DFT results

yttrium magnesium platinum silicide YMgPt₄Si₂ (Amm2, #38) | DFT-r2SCAN | elastic stiffness constant C44 81.2 GPa | elastic stiffness constant C55 40.7 GPa | elastic stiffness constant C66 60.9 GPa